VN [P-6m2], F migration by the interstitial mechanism, on the way F takes a site of N and pushes that atom out, in the fastest direction, nearly isotropic, under 1 bar each of HF and H2, as if the solution stayed dilute and no compound formed by PBEsol + harmonic transition-state theory on rescaled r2SCAN geometries and vibrations (remark: not checked against measurements; a lower path may have been missed) => log₁₀ of the permeability Φ (atoms m⁻¹ s⁻¹) at 100 °C -103.0, log₁₀ of the permeability Φ (atoms m⁻¹ s⁻¹) at 400 °C -49.0, log₁₀ of the permeability Φ (atoms m⁻¹ s⁻¹) at 800 °C -24.0
titanium aluminum carbide Ti2AlC [P6_3/mmc], N_i diffusion, (001) in-plane, fastest direction overall, N2 gas at 1 bar, extrapolated from infinite dilution assuming no compound forms by r2SCAN + harmonic transition-state theory (remark: not checked against measurements; reaching this path from the most stable site may cost more; beyond the dilute limit, so only a formal value) => log₁₀ of the permeability Φ (atoms m⁻¹ s⁻¹) at 100 °C 18.7, log₁₀ of the permeability Φ (atoms m⁻¹ s⁻¹) at 400 °C 18.5, log₁₀ of the permeability Φ (atoms m⁻¹ s⁻¹) at 800 °C 18.5
titanium disilicide (TiSi2) [Cmcm], Ar_i diffusion, along [001] (fastest), Ar displacing Si from its site, under 1 bar of argon, dilute solution, no compound assumed by PBEsol + harmonic transition-state theory on rescaled r2SCAN geometries and vibrations (remark: not checked against measurements; the lowest interstitial has a host atom off its site, which may take a high barrier to reach; the small cell strains the interstitial, raising its energy; the small cell strains the saddle, raising its energy; the barrier within one plane is at rougher settings; one saddle of the network is mostly a move of host atoms, with an assumed prefactor; one hop wasn't confirmed by a DFT saddle, so a barrier may be higher; a lower path may have been missed; reaching this path from the most stable site may cost more) => log₁₀ of the permeability Φ (atoms m⁻¹ s⁻¹) at 100 °C -141.5, log₁₀ of the permeability Φ (atoms m⁻¹ s⁻¹) at 400 °C -71.8, log₁₀ of the permeability Φ (atoms m⁻¹ s⁻¹) at 800 °C -39.4
intermetallic Mo3Al [Pm-3n], He_i diffusion, at 1 bar He, assuming a dilute solution and no compound formation by RPBE + harmonic transition-state theory on rescaled r2SCAN geometries and vibrations (remark: not checked against measurements) => log₁₀ of the permeability Φ (atoms m⁻¹ s⁻¹) at 100 °C -56.8, log₁₀ of the permeability Φ (atoms m⁻¹ s⁻¹) at 400 °C -24.3, log₁₀ of the permeability Φ (atoms m⁻¹ s⁻¹) at 800 °C -9.2
rhenium (Re) [P6_3/mmc], C_i diffusion, in the (001) plane, along the fastest direction, CH4 and H2 at 1 bar each, hypothetical dilute solid solution with no compound phases by PBEsol + harmonic transition-state theory on rescaled r2SCAN geometries and vibrations (remark: the same calculation in r2SCAN missed its lab check on diffusivities) => log₁₀ of the permeability Φ (atoms m⁻¹ s⁻¹) at 100 °C -21.9, log₁₀ of the permeability Φ (atoms m⁻¹ s⁻¹) at 400 °C 0.4
niobium disilicide (NbSi2) [P6_222], B_i diffusion, in the (001) plane, along the fastest direction, B2H6 and H2 at 1 bar each, hypothetical dilute solid solution with no compound phases by RPBE + harmonic transition-state theory on rescaled r2SCAN geometries and vibrations (remark: not checked against measurements) => log₁₀ of the permeability Φ (atoms m⁻¹ s⁻¹) at 100 °C -12.6, log₁₀ of the permeability Φ (atoms m⁻¹ s⁻¹) at 400 °C 5.4
Zr [P63/mmc], C migration by the interstitial mechanism, in the fastest direction, within the (001) plane, under 1 bar each of CH4 and H2, as if the solution stayed dilute and no compound formed by r2SCAN+rVV10 + harmonic transition-state theory on rescaled r2SCAN geometries and vibrations (remark: the same calculation in r2SCAN missed its lab check on diffusivities; beyond the dilute limit, so only a formal value) => log₁₀ of the permeability Φ (atoms m⁻¹ s⁻¹) at 100 °C 13.1, log₁₀ of the permeability Φ (atoms m⁻¹ s⁻¹) at 400 °C 19.8, log₁₀ of the permeability Φ (atoms m⁻¹ s⁻¹) at 800 °C 23.1
dimolybdenum carbide (Mo2C) [Pbcn], F_i diffusion, along the fastest direction [001], p(F2) = 1 bar, assuming a dilute solution and no compound formation by PBEsol + harmonic transition-state theory on rescaled r2SCAN geometries and vibrations (remark: not checked against measurements) => log₁₀ of the permeability Φ (atoms m⁻¹ s⁻¹) at 100 °C 1.5, log₁₀ of the permeability Φ (atoms m⁻¹ s⁻¹) at 400 °C 8.7, log₁₀ of the permeability Φ (atoms m⁻¹ s⁻¹) at 800 °C 12.1
Ta2C [P-3m1], Cl migration by the interstitial mechanism, at rest Cl takes a site of C and pushes that atom out, in the fastest direction, within the (001) plane, under 1 bar of Cl2, as if the solution stayed dilute and no compound formed by PBEsol + harmonic transition-state theory on rescaled r2SCAN geometries and vibrations (remark: not checked against measurements; the lowest interstitial has a host atom off its site, which may take a high barrier to reach; in the undisturbed crystal it would dissolve less, bind to vacancies more strongly and perhaps move faster; one saddle of the network is mostly a move of host atoms, with an assumed prefactor; one hop wasn't confirmed by a DFT saddle, so a barrier may be higher; reaching this path from the most stable site may cost more) => log₁₀ of the permeability Φ (atoms m⁻¹ s⁻¹) at 100 °C -68.8, log₁₀ of the permeability Φ (atoms m⁻¹ s⁻¹) at 400 °C -30.6, log₁₀ of the permeability Φ (atoms m⁻¹ s⁻¹) at 800 °C -12.8
cobalt monosilicide (CoSi) [P2_13], N_i diffusion, NH3/H2 atmosphere at 1 bar per gas, treated as a dilute solid solution with no compound precipitation by r2SCAN + harmonic transition-state theory (remark: not checked against measurements) => log₁₀ of the permeability Φ (atoms m⁻¹ s⁻¹) at 100 °C -39.4, log₁₀ of the permeability Φ (atoms m⁻¹ s⁻¹) at 400 °C -11.4, log₁₀ of the permeability Φ (atoms m⁻¹ s⁻¹) at 800 °C 1.8
TiAlN2 [I41/amd], He migration by the interstitial mechanism, in the fastest direction, along [001], under 1 bar of He, as if the solution stayed dilute and no compound formed by PBEsol + harmonic transition-state theory on rescaled r2SCAN geometries and vibrations (remark: not checked against measurements) => log₁₀ of the permeability Φ (atoms m⁻¹ s⁻¹) at 100 °C -57.1, log₁₀ of the permeability Φ (atoms m⁻¹ s⁻¹) at 400 °C -24.6, log₁₀ of the permeability Φ (atoms m⁻¹ s⁻¹) at 800 °C -9.5
tantalum nitride Ta4N5 [I4/m], F_i diffusion, kick-out path with F replacing lattice N, fastest axis [001], HF and H2 partial pressures of 1 bar each, dilute limit, compound formation neglected by RPBE + harmonic transition-state theory on rescaled r2SCAN geometries and vibrations (remark: not checked against measurements; one hop wasn't confirmed by a DFT saddle, so a barrier may be higher) => log₁₀ of the permeability Φ (atoms m⁻¹ s⁻¹) at 100 °C -62.8, log₁₀ of the permeability Φ (atoms m⁻¹ s⁻¹) at 400 °C -26.8, log₁₀ of the permeability Φ (atoms m⁻¹ s⁻¹) at 800 °C -10.0